Simulation summary

formula & functional & computed minimum direct band gap [eV] & experimental value \\
\hline
CuPt-ordered Ga₂PAs & PBE0@PBE & 2.131 & GaP0.5As0.5 (alloy, F-43m): smallest direct gap = 2.04 eV (polycrystal, 1e+17 carriers per cm³, 300 K, electroreflectance) \\